First-principles data

When vacancy-ordered double perovskite Cs2SnCl6 (Fm-3m) is calculated with GW (G0W0@PBEsol), the calculated Eg (direct) is 5.227 eV. In the lab, Cs2SnCl6 (Fm-3m) shows a band gap of 3.9 eV (vacancy-ordered double perovskite).
When CdBaPF (P4/nmm) is calculated with GW (G0W0@PBEsol), the calculated Eg (direct) is 1.863 eV.
When ordered AlTe0.25Se0.25S0.5 (P3m1) (P3m1-ordered, unlike-pair fraction 0%) is calculated with PBEsol+D3(BJ) (remark: doubtful: it includes the strain energy of another functional's geometry), the formation energy is -0.61 eV atom⁻¹.
When ideal β-cristobalite GeO2 (Fd-3m) is calculated with PBEsol, the calculated Eg (direct) is 3.098 eV. Experimentally, GeO2 (rutile, P42/mnm) has an optical gap of 5.35 eV (direct-allowed transition).
We ran r2SCAN on LiCu3 (I4/mmm) and found that its formation energy is -0.01 eV atom⁻¹.
We ran r2SCAN on AlGa2PAs2 (P3m1) (+0.75% (11-20) biaxial strain) (remark: without LO-TO splitting) and found that its maximum zone-center phonon frequency (no LO-TO splitting) is 412 cm^-1.
We ran MACE-MPA-0 (machine-learned potential) on ordered Na0.5Li0.5CuSe (Immm) and found that its formation energy is -0.54 eV atom⁻¹.
When RbSbF6 (R-3) is calculated with r2SCAN, the calculated VBM–CBM gap is 6.27 eV.